Computed values

At the LDA (VWN) level, NaLiZrF6 in P312 (remark: doubtful: it includes the strain energy of another functional's geometry) shows a formation energy referenced to the P$\bar{3}$1m phases of Na$_2$ZrF$_6$ and Li$_2$ZrF$_6$ of 13.09 meV atom⁻¹.